Calculated properties

At the CCSD(T)//PBE0-D3(BJ) level, the gas-phase reaction Ge2H6 + HF → GeH3F + GeH4 (remark: not checked against measurements; the barrier from the reactants' complex may be much higher) shows a ΔH‡ (298 K), one step, relative to separated reactants of 193.6 kJ mol⁻¹.

At the harmonic transition-state theory on optB88-vdW//rev-vdW-DF2 level, the reaction NH3* → NH2* + H* on Mo(110) precovered with 2.3 (Cp) per nm² (1.75 nm² cell) (remark: the same calculation in rev-vdW-DF2 missed its lab check on clean surfaces' barriers; any barrier to entering the layer is left out) shows a decadic logarithm of the reactive sticking coefficient at 300 °C in the absence of blocking by the layer of -0.8.

At the r2SCAN+rVV10 level, the band of the rock of CH3 bonded to C (mixed with the C-C stretch of CH3 bonded to C; the 3rd highest in wavenumber of 4 such; 2 modes per cell) at the reacting site after the step N-H* + Hf(NEtMe)4 → N-Hf(NEtMe)3* + HNEtMe on low-cristobalite SiO₂(101) (NH₂ coverage: 4.9 nm⁻²) (1.6 nm² supercell) (remark: such values missed their lab check in r2SCAN+rVV10; one of several forms of this termination; the product may have lower forms) shows a lowest harmonic frequency in the band of 879 cm-1 and a harmonic vibrational frequency of the band's highest mode of 886 cm-1.

According to PBE0-D3(BJ)/SMD//B3LYP-D4, the aqueous reaction of HOCl with GeH₂(GeH₃)-GeH₃ (a model cluster for germanium) that oxidizes the Ge–Ge bond (concerted oxidation with 3 additional explicit waters, etchant concentration 1 mol L⁻¹) (remark: this method missed its lab check; B3LYP-D4 and ωB97M-V disagree, so the saddle may be misplaced; ωB97M-V's barriers for Ge and SiGe are far above those from measured etch rates) has an activation free energy at 25 °C (largest rise from the reactants or any earlier minimum) of 119.8 kJ mol⁻¹ and a base-10 logarithm of the per-bond Eyring rate in s⁻¹ at 25 °C and an etchant concentration of 1 mol L⁻¹ of -8.2.

At the r²SCAN level, an O atom (bonded to 2 Ga and 1 Zn at 1.86 to 1.99 Å) in amorphous Ga-Zn-O with Ga:Zn = 5:1 (quenched structure 2, no defects) (remark: such values missed their lab check; a learned potential made the glass) shows a C_Q(¹⁷O) of 5.53 MHz and a quadrupolar asymmetry of 0.64.

According to HSE06, a complex of germanium on the gallium site and a gallium vacancy defect in gallium nitride (charge 0, spin 1, about C1 symmetry, nucleus: Ga with 4 N at 1.92 to 1.97 Å, 4.76 Å from the atom with the most spin) (remark: the isotropic part lacks core polarization) has a ⁶⁹Ga A-tensor eigenvalue of least magnitude of -50.8 MHz, an intermediate-magnitude principal value of the ⁶⁹Ga hyperfine tensor of -52.1 MHz and a gallium-69 hyperfine parameter along the principal axis of strongest coupling of -52.6 MHz.

At the r2SCAN on r2SCAN+rVV10 geometries level, an unsupported 8-cation-layer (101) slab cleaved from ferroelectric o-ZrO₂ (Pca21) (c-axis polarization, per 37 Å² cell: 1 extra OH⁻ on the positive side, 1 extra H⁺ on the negative side) (remark: not checked against measurements) shows a surface formation energy (mean of both faces, relative to the crystal and free H2O at 0 K) of 1.20 J/m2, a relative energy ΔE taking the bulk m-phase (P21/c) and isolated H₂O at 0 K as zero of 397.3 meV per cation, a total energy of the corresponding bulk phase relative to the bulk m-phase (P21/c) of 50.0 meV per cation and an energy of reaction of the pristine film with H₂O, per charge pair formed on its faces (negative if exothermic) of -3.243 eV.

At the LAK on r2SCAN geometries level, an O atom (neighbours Zn at 1.90 Å (which has 4 O), Ga at 1.98 Å (5 O), In at 2.16 Å (5 O), In at 2.26 Å (5 O); 2.76 Å from the defect) at an O vacancy holding one H (charge -1; as H on metal; the missing O was bonded to 2 In and 1 Ga; nearest metals Ga at 1.6 Å, In at 1.9 Å, In at 2.3 Å, In at 3.2 Å and Zn at 3.3 Å) in a-In–Ga–Zn–O with cation ratio In:Ga:Zn = 1:2:1 (remark: such values missed their lab check; a learned potential made the glass; metals trap two of the electrons, and in HSE06 such forms are almost never as stable as charge +1) shows a C_Q(¹⁷O) of -2.00 MHz and a quadrupolar asymmetry of 0.52.

At the r2SCAN+rVV10 level, the reaction Si-N + HCl → Si-Cl + H-N of one molecule with one Si-N bond in SiOCN (amorphous, 11 at% H, model formula Si₄₀O₄₀N₁₈C₁₀H₁₄) (one typical 1.72 Å Si–N bond, bonded neighbours: 2 O and 2 N for the target Si, 3 Si for the outgoing N, whose back-bonds lie at 122° and 127° to the bond) (remark: this method missed its lab check on reaction energies; the glass is a bond-switching model; the attacked bond doesn't fully break) shows an E(product) − E(empty glass) − E(free molecule) of 1.20 eV.

At the r2SCAN+rVV10 level, the reaction [CH3S]* + Ru(tmm)(CO)3 → [CH3S]Ru(tmm)(CO)2* + CO (Ru(tmm)(CO)3 = tricarbonyl(trimethylenemethane)ruthenium) at a full inhibitor layer of methanethiol (bound by MeSH → CH3S* + ½ H2; 6.2 per nm²) on clean (100)-oriented TiN surface (1.78 nm² surface unit cell) (remark: not checked against measurements; its electronic state is in doubt) shows a reaction energy from the separated reactants to the adsorbed products of 1.07 eV.

At the r2SCAN+rVV10 level, H2 adsorbed on a full inhibitor layer of butanethiol (bound by BuSH + OH* → C4H9S* + H2O; 3.3 per nm²) on amorphous HfO2 with 6.7 OH per nm² (1.19 nm² cell) (remark: this method missed its lab check on layers' densities and losses; one patch of a glass that a learned potential made) shows a ΔE_ads for the molecularly adsorbed state (negative = stable) of -0.02 eV.

According to HSE06, a gallium vacancy defect in β-gallium oxide (charge +1, spin 1, on the Ga site with 4 O at a mean 1.84 Å, about C1 symmetry, nucleus: Ga with 5 O at 1.88 to 2.05 Å, part of the defect, 3.5 Å from the atom with the most spin) (remark: a lower, rearranged state exists; the state is in doubt) has a ⁶⁹Ga nuclear quadrupole coupling eQV_zz/h of -25.9 MHz, a η_EFG of 0.76, a ∫(ρ↑ − ρ↓) dV over the atom's Voronoi cell of -0.002 electrons and a PAW-sphere p spin population of the atom of -0.001 electrons.

At the r²SCAN level, an unsupported (101̄0) film with a thickness of 3.08 nm, made of molybdenum phosphide (P6̄m2) (asymmetric slab of 22 atomic layers, P-terminated top surface, T = 300 K, transport along [0001], projected onto atomic spheres) shows a fraction of the ballistic conductance carried by layer 7 from the top (P) of 0.7 %, a fraction of the ballistic conductance carried by layer 8 from the top (Mo) of 7.9 %, a fraction of the ballistic conductance carried by layer 9 from the top (P) of 0.7 %, a fraction of the ballistic conductance carried by layer 10 from the top (Mo) of 7.5 %, a fraction of the ballistic conductance carried by layer 11 from the top (P) of 0.7 % and a fraction of the ballistic conductance carried by layer 12 from the top (Mo) of 7.7 %.

At the PBE0-D3(BJ)//ωB97X-D3(BJ) level, the gas-phase dissociative ionization e⁻ + SnCl2(NMe2)2 → SnCl2(NMe2) + NMe2⁺ + 2 e⁻ (remark: not checked against measurements; a ground state's spin is unsure; the ion is taken intact, though it has a lower isomer) shows a reaction threshold energy from thermochemistry at 0 K of 10.64 eV.

According to LAK + defect scattering theory, off-center N_W in tungsten (Im3̄m) (remark: spin-orbit coupling would change it) has a Δρ0/c in the dilute limit of 15.9 μΩ cm per at.%.

At the r2SCAN+rVV10 level, single Ti atom on free-standing ML h-BN with an B-rich 5-7 tilt grain boundary (B-B bonds, misorientation 21.8°) (relaxed adsorption geometry, approach from above) shows a Bader charge on the Ti atom of 0.56 e, a Ti magnetic moment (Hirshfeld) of 3.02 μB, a total spin magnetic moment of 4 μB, a r_min(Ti–N) of 2.37 Å and a r_min(Ti–B) of 2.39 Å.

According to r²SCAN, a Zn atom (bonded to 4 O; 2.55 Å from the defect) at an O vacancy holding two H (charge +2; as one H on metal and a hydroxyl; the missing O was bonded to 3 In and 1 Ga; nearest metals Ga at 1.8 Å, In at 2.3 Å, In at 2.3 Å, In at 2.3 Å and In at 3.5 Å) in a-In–Ga–Zn–O with cation ratio In:Ga:Zn = 5:1:3 (remark: such values missed their lab check; a learned potential made the glass) has a C_Q (e²qQ/h) of ⁶⁷Zn of 36.7 MHz and a quadrupolar asymmetry of 0.50.

According to optB86b-vdW, bilayer H-MoTe₂ with 3R-type AbA BcB stacking (atomic planes listed from the bottom, A/B/C for anions and a/b/c for cations) (remark: not checked against measurements) has an out-of-plane potential difference (top minus bottom, in vacuum) of -56.6 mV, a rigid-layer shear mode frequency of 16.1 cm-1, a layer-breathing mode (LBM) frequency for rigid layers of 24.4 cm-1, an energy separation of the two uppermost valence bands at the K point of 66 meV and a change in average atomic-site electrostatic potential from the bottom layer to the top layer of -53.2 mV.

At the r²SCAN level, molybdenum in an interstitial position in 4H-silicon carbide (P6₃mc) (total spin moment of 1 μB in the +1 charge state and 0 μB in the 0 charge state) (remark: such barriers missed their lab check, and real ones can be far lower) shows a height of the crossing point above the initial-state minimum in the configuration coordinate diagram, electron capture at q = +1 of 0.57 eV, a nonradiative electron capture barrier in the Marcus approximation, charge state +1 before capture of 0.35 eV, a hole capture barrier Eb (classical, CCD, initial charge state q = 0) of 0.85 eV and a Marcus barrier for hole capture in charge state 0 of 0.87 eV.

According to r2SCAN+rVV10, a C atom (bonded to H, 2 C and Mg; one of 4 alike) of intact adsorbed MgCp2 on bare Si(100), with buckled dimers (p(2×2)) (coverage 0.85 per nm²) (remark: partly dissociated, with a bond stretched by over 18%) has an interatomic distance between bonded C and H atoms of 1.08 Å, a minimum bond distance r_min(C–C) of 1.38 Å, a d_max(C–C) of 1.47 Å, an interatomic distance between bonded C and Mg atoms of 2.45 Å and a height h above the top non-H atom of the adsorbate-free slab of 2.2 Å.

At the PBEsol level, SrTiO₃ perovskite (2 Na_Sr + 1 O vacancy per 4 f.u.) (most favorable arrangement found, cell and ions relaxed, space group Cm (No. 8), referred to pseudo-cubic axes a ≤ b ≤ c) (remark: not checked against measurements; omits the quantum motion that keeps real SrTiO3 non-polar; includes local shifts around the defects) shows a mean polar off-centring of titanium along the a axis of 0.000 Å, an average Ti polar off-centering along b of 0.172 Å, a site-averaged Ti polar displacement δc of 0.119 Å and an ionic polarisation (point-charge model, formal valences) of 27.4 μC/cm².

At the DLPNO-CCSD(T)/CBS//B3LYP-D4 plus ωB97M-V/SMD solvation level, Si–Ge bond oxidation in SiH₂(GeH₃)-GeH₃ (SiGe cluster model) by aqueous H₂O₂ (microsolvated by 3 additional H2O, c(etchant) = 1 mol/L, oxidation in multiple steps) (remark: this method missed its lab check; the change with temperature is unreliable; ωB97M-V's barriers for Ge and SiGe are far above those from measured etch rates) shows a base-10 logarithm of the per-bond Eyring rate in s⁻¹ at 80 °C and an etchant concentration of 1 mol L⁻¹ of -8.2.

At the RPBE//rev-vdW-DF2 level, the reaction N₂H₄* + F* → NH₂NH* + HF* on the Ru(0001) surface (remark: not checked against measurements) shows a reaction energy E_rxn, non-interacting separate adsorbates of -0.04 eV.

At the PBE0-D3(BJ)//ωB97X-D3(BJ) level, gaseous GeH(OH)3 (name: trihydroxygermane) (remark: not checked against measurements; the ion is at best metastable) shows an EA (adiabatic) of -0.24 eV and a negative-ion vertical detachment energy of 1.58 eV.